Calculated properties

| crystal | system | method | remark | energy barrier to reaction [eV] | reaction energy to the adsorbed products [eV] | ΔE$_{r}$ (gaseous product desorbed) [eV] | energy of desorption of the volatile product [eV] |
|---|---|---|---|---|---|---|---|
| a-InGaZnO$_{4}$ with a surface OH coverage of 6.9 per nm² | reaction C4H9S* → C4H8 + S* + H* at a full inhibitor layer of butanethiol (bound by BuSH + OH* → C4H9S* + H2O; 5.2 per nm²), 1.16 nm² cell | r2SCAN+rVV10 | this method missed its lab check on layers' densities and losses; one patch of a glass that a learned potential made; other bonds change too; the slab has a lower form | 2.03 | 0.37 | 0.78 | 0.41 |